We ran DFT-LDA on polar orthorhombic (Pca21) HfO₂ with Nd on 18.8% of the cation sites and compensating vacancies on 4.69% of the O sites (stress-free, Hf₂₆Nd₆O₆₁ SQS supercell, one configuration) (remark: not checked against measurements; the polar phase is strongly distorted) and found that its K_VRH is 218 GPa and its Hill-averaged shear modulus is 93 GPa. When the tetragonal P42/nmc phase of HfO₂ with Al (6.25% of cation sites) and Y (6.25% of cation sites), charge-balanced by vacancies on 3.12% of the O sublattice (stress-free, Hf₂₈Al₂Y₂O₆₂ SQS supercell, one configuration) is calculated with r²SCAN+rVV10 (remark: not checked against measurements; the tetragonal cell is distorted, and is tetragonal only on average), the K_VRH is 215 GPa and the Hill-averaged shear modulus is 75 GPa. We ran DFT-LDA on polar Pca2₁ ZrO₂ with cation-site fractions of 3.12% Al and 3.12% Ta (stress-free, Zr₃₀AlTaO₆₄ SQS supercell, one configuration) (remark: not checked against measurements) and found that its K_VRH is 218 GPa and its Hill-averaged shear modulus is 107 GPa. We ran r²SCAN+rVV10 on polar orthorhombic ZrO₂ with both Sn substitution (6.25% of cation sites) and uncompensated O-site vacancies (1.56% of O sites) (stress-free, Zr₃₀Sn₂O₆₃ SQS supercell, one configuration) (remark: not checked against measurements) and found that its K_VRH is 190 GPa and its Hill-averaged shear modulus is 101 GPa. We ran r²SCAN+rVV10 on Hf₀.₅Zr₀.₅O₂ in the tetragonal P42/nmc structure with Fe replacing 12.5% of the cations, charge-balanced by vacancies on 3.12% of the O sites (stress-free, Hf₁₄Zr₁₄Fe₄O₆₂ SQS supercell, one configuration) (remark: not checked against measurements; the tetragonal cell is distorted, and is tetragonal only on average) and found that its K_VRH is 217 GPa and its Hill-averaged shear modulus is 85 GPa. When polar Pca2₁ HfO₂ with cation-site fractions of 3.12% Al and 3.12% Nb (stress-free, Hf₃₀AlNbO₆₄ SQS supercell, one configuration) is calculated with r²SCAN+rVV10 (remark: not checked against measurements), the K_VRH is 218 GPa and the Hill-averaged shear modulus is 116 GPa. We ran HSE06 hybrid DFT on polar orthorhombic (Pca21) ZrO2 with Sc on 6.25% of the cation sites, compensating vacancies on 1.56% of the O sites and uncompensated vacancies on 3.12% of the O sites (stress-free, one quasi-random Zr30Sc2O61 cell) (remark: not checked against measurements) and found that its K_VRH is 200 GPa and its Hill-averaged shear modulus is 97 GPa. When Pca2_1 ZrO₂:La with 6.25% La on the cation sublattice and 1.56% compensating plus 1.56% uncompensated V_O on the O sublattice (stress-free, Zr₃₀La₂O₆₂ SQS supercell, one configuration) is calculated with HSE06 hybrid DFT (remark: not checked against measurements), the K_VRH is 188 GPa and the Hill-averaged shear modulus is 95 GPa. When ZrO₂:Be (6.25 cat%) in the monoclinic P21/c phase with compensating V_O on 3.12% of sites (stress-free, Zr₃₀Be₂O₆₂ SQS supercell, one configuration) is calculated with r²SCAN+rVV10 (remark: not checked against measurements), the K_VRH is 191 GPa and the Hill-averaged shear modulus is 84 GPa. When HfO₂ with the monoclinic P21/c structure and 25% cationic substitution by Zr (stress-free, Hf₂₄Zr₈O₆₄ SQS supercell, one configuration) is calculated with r²SCAN+rVV10 (remark: not checked against measurements), the K_VRH is 186 GPa and the Hill-averaged shear modulus is 102 GPa. We ran r²SCAN+rVV10 on polar orthorhombic (Pca21) ZrO2 with Se on 1.56% of the anion sites (no applied stress or strain, modeled with a Zr₃₂O₆₃Se cell) (remark: not checked against measurements) and found that its K_VRH is 203 GPa and its Hill-averaged shear modulus is 103 GPa. We ran r²SCAN+rVV10 on tetragonal (P42/nmc) ZrO2 with Ce on 25% of the cation sites (stress-free, one quasi-random Zr24Ce8O64 cell) (remark: not checked against measurements) and found that its K_VRH is 177 GPa and its Hill-averaged shear modulus is 69 GPa.